Ta6O (space group C2/m), at 15 GPa by DFT-r2SCAN -> volume 15 Å³ per atom
Y3Ru2Cd (space group P4/mmm) by PET-OMat-S (machine-learned potential) -> volume 22 Å³ per atom